With GGA-PBEsol, we obtain for Al1 As2 Ga1 (Cm) a shortest bond length from Al to its first coordination sphere of 2.459 Å and a longest Al bond length in the first coordination shell of 2.461 Å. Calculations on Co1 Cr1 F6 Rb1 (C2/m) with PBE+U yield a maximum spin magnetic moment on a single atom of 2.930 μB. Calculations on Ge1 O4 Si1 (Cmmm) (+1.6% axial strain in the [100] direction) with GGA-PBEsol (remark: without LO-TO splitting) yield a highest-frequency Γ mode without LO–TO splitting of 858 cm⁻¹. With GGA-PBEsol, we obtain for Co1 Lu2 O6 Ti1 (Fm-3m) (in the La2TiCoO6 lattice) a net spin moment of 0.10 μB/atom. Calculations on wurtzite SiC (+0.75% shear deformation between [1-100] and [0001]) with GFN1-xTB (tight binding) yield a CBM effective mass of 0.55 m0. When unstrained SiC (phase not stated) is measured, the electron mass is 0.6 m_e. Calculations on Ag1 Al3 Cu1 (P3m1) (biaxially strained by -2.4% in the (0001) plane) with GGA-PBEsol yield a DOS near EF (about ±0.4 eV) of 0.279 states/eV per atom, a total energy per atom referenced to zero strain of 11.22 meV per atom and a mean in-plane normal stress in the tension-positive convention of -4.906 GPa. Calculations on MnFeGe2 (P21) (-0.8% uniaxial strain along [100]) with GGA-PBE yield a longest Mn bond length in the first coordination shell of 2.904 Å and an avg. transverse strain εT of 0.206 %. Calculations on Fe1 P1 Ru1 (Amm2) with GGA-PBE yield a net spin moment of 0.70 μB/atom.